Calculations on Al at the Σ11 (113)[1-10] symmetric tilt grain boundary in fcc Ir (substituting for Ir, 8.16 solute atoms per nm²) with PBEsol with spin–orbit coupling + Landauer transport (remark: the same calculation in r2SCAN missed its lab check on pure metals' clean boundaries; may not be converged) yield a segregation-induced change in GB specific resistance of 0.517 fΩ m², an areal resistance of 0.846 fΩ m², an average electron reflection coefficient of 62.1 % and a G/A (Landauer) of 0.7345 ×10¹⁵ S/m².
Calculations on interstitial O at the asymmetric 86° grain boundary (8 -9 1 5)/(4 -3 -1 -15) in hcp Ru (site ranked 58 of 143 from the most stable by a learned potential, 0.97 solute atoms per nm²) with r2SCAN + Landauer transport (remark: this method missed its lab check on pure metals' clean boundaries) yield a segregation-induced change in GB specific resistance of 0.054 fΩ m², an areal resistance of 0.868 fΩ m², a mean probability of electron backscattering into the (8 -9 1 5) grain for incidence from that grain of 55.9 %, a mean probability of electron backscattering into the (4 -3 -1 -15) grain for incidence from that grain of 61.6 % and a G/A (Landauer) of 0.6766 ×10¹⁵ S/m².
With r2SCAN + Landauer transport, we obtain for Ru solute at the fcc Cu Σ5 (001) twist boundary (dopant on Cu site, 1.56 dopant atoms/nm²) (remark: this method missed its lab check on pure metals' clean boundaries; what a magnetic solute adds depends strongly on the functional; the functionals differ on the solute's moment; may not be converged) a segregation-induced change in GB specific resistance of 0.145 fΩ m², an areal resistance of 0.303 fΩ m², an average electron reflection coefficient of 25.1 % and a G/A (Landauer) of 0.8294 ×10¹⁵ S/m².
With LAK + Landauer transport, we obtain for C at the Σ5 twist boundary on the (001) plane of bcc Mo (interstitial, 1.01 solute atoms/nm²) (remark: the same calculation in r2SCAN missed its lab check on pure metals' clean boundaries; may not be converged) a segregation-induced change in GB specific resistance of 0.040 fΩ m², an areal resistance of 1.23 fΩ m², an average electron reflection coefficient of 59.6 % and a G/A (Landauer) of 0.4833 ×10¹⁵ S/m².
With PBEsol + Landauer transport, we obtain for RuAl (CsCl structure) Σ3 (112)[1-10] STGB containing interstitial C (number of solute atoms per unit GB area = 4.59 nm⁻²) (remark: the same calculation in r2SCAN missed its lab check on pure metals' clean boundaries) a segregation-induced change in GB specific resistance of 1.22 fΩ m², an areal resistance of 1.84 fΩ m², an average electron reflection coefficient of 71.6 % and a G/A (Landauer) of 0.3883 ×10¹⁵ S/m².
Calculations on Al substituting for Ni at the Σ5 (210)[001] symmetric tilt grain boundary in CsCl-type NiAl (5.45 solute atoms per nm²) with r2SCAN + Landauer transport (remark: this method missed its lab check on pure metals' clean boundaries; the solute changed the boundary's structure; may not be converged) yield a segregation-induced change in GB specific resistance of 0.267 fΩ m², an areal resistance of 1.08 fΩ m², an average electron reflection coefficient of 52.4 % and a G/A (Landauer) of 0.4835 ×10¹⁵ S/m².
Calculations on the N-doped Σ3 (112)[1-10] symmetric tilt grain boundary of fcc Rh (interstitial, 2.83 solute atoms/nm²) with r2SCAN + Landauer transport (remark: this method missed its lab check on pure metals' clean boundaries; the solute changed the boundary's structure; the functionals differ widely on the added resistance; may not be converged) yield a segregation-induced change in GB specific resistance of 0.029 fΩ m², an areal resistance of 0.396 fΩ m², an average electron reflection coefficient of 47.8 % and a G/A (Landauer) of 1.207 ×10¹⁵ S/m².